First-principles data

r2SCAN predicts that LiSc4AlS8 [F-43m, #216] has a computed Eg^dir of 1.57 eV.
HSE06 predicts that LiZnGaN2 [P6_3mc, #186] has a computed Eg^dir of 1.49 eV.
HSE06 gives Ca2Ru2O7 [Ima2, #46] a computed Eg^dir of 1.75 eV.
HSE06 gives alpha-gallium oxide [R-3c, #167] a computed Eg^dir of 4.87 eV. Experiment gives Ga2O3 (R-3c) a smallest direct gap of 5.32 eV (corundum).
r²SCAN+rVV10 gives LaAsSe [C2/m, #12] a computed Eg^dir of 0.58 eV.
HSE06 gives ReBrCl3 [Pbca] a computed Eg^dir of 2.33 eV.
HSE06 predicts that ZnGe2(NH3)2(CH3)2SeS3 [P1, #1] has a computed Eg^dir of 3.59 eV, a mass per unit volume of 1.68 g/cc and a decomposition energy ΔEd (compound minus competing phases) of 17 meV atom⁻¹.
HSE06 gives π-lutetium borate a computed Eg^dir of 7.46 eV.
HSE06 predicts that Ba3CaSi2O8 [P-3m1, #164] has a computed Eg^dir of 6.48 eV.
HSE06 predicts that Cd2Cr4TeS7 [R3m] has a computed Eg^dir of 1.79 eV.
r²SCAN+U predicts that titanium(III) oxide [Immm, #71] has a computed Eg^dir of 0.82 eV.
r2SCAN gives La6O8(O2) [C2/m, #12] a computed Eg^dir of 4.22 eV.